Simulation summary

monoclinic Ca3Au2Sb2 (space group C2/m) / r2SCAN+rVV10 / wavelength (dip in reflectance): 670 nm / reflectance (dip in reflectance): 37 %
tetragonal CaZr4Ru5 (space group P4/mmm) / r2SCAN meta-GGA / wavelength (dip in reflectance): 550 nm / reflectance (dip in reflectance): 43 %
tetragonal NbZnGa2 (space group P4/mmm) / r2SCAN meta-GGA / wavelength (dip in reflectance): 490 nm / reflectance (dip in reflectance): 42 %
Mg4Zn2In5 (space group P2/m) / r2SCAN meta-GGA / wavelength (dip in reflectance): 480 nm / reflectance (dip in reflectance): 81 %
cubic Y2PtAu (space group Fm-3m) / r2SCAN meta-GGA / wavelength (dip in reflectance): 390 nm / reflectance (dip in reflectance): 28 %
ZrNiAl-type YPdAl / r2SCAN meta-GGA / wavelength (dip in reflectance): 460 nm / reflectance (dip in reflectance): 44 %
BaIr2AsP (space group I4mm) / r2SCAN meta-GGA / wavelength (dip in reflectance): 480 nm / reflectance (dip in reflectance): 34 %
LaB2C2 (space group P4/mbm) / r2SCAN meta-GGA / wavelength (dip in reflectance): 740 nm / reflectance (dip in reflectance): 21 %
orthorhombic Y2MgIr2 (space group Immm) / r2SCAN meta-GGA / wavelength (dip in reflectance): 470 nm / reflectance (dip in reflectance): 44 %
VFe2Co (space group F-43m) / r2SCAN meta-GGA / wavelength (dip in reflectance): 440 nm / reflectance (dip in reflectance): 55 %
tetragonal Y5GeBi4 (space group I4/m) / r2SCAN+rVV10 / wavelength (dip in reflectance): 520 nm / reflectance (dip in reflectance): 33 %
rhombohedral BiAs3 (space group R-3m) / r2SCAN+rVV10 / wavelength (dip in reflectance): 580 nm / reflectance (dip in reflectance): 50 %
orthorhombic Ni5CuZn6 (space group Cmmm) / r2SCAN meta-GGA / wavelength (dip in reflectance): 400 nm / reflectance (dip in reflectance): 34 %
hexagonal Ba2Pd3In6 (space group P-62m) / r2SCAN meta-GGA / wavelength (dip in reflectance): 620 nm / reflectance (dip in reflectance): 64 %
tetragonal MgCoRu2C (space group P4/mmm) / r2SCAN meta-GGA / wavelength (dip in reflectance): 400 nm / reflectance (dip in reflectance): 47 %
cubic Sr2FeAlO6 (space group Fm-3m) / r2SCAN+U / wavelength (dip in reflectance): 570 nm / reflectance (dip in reflectance): 32 %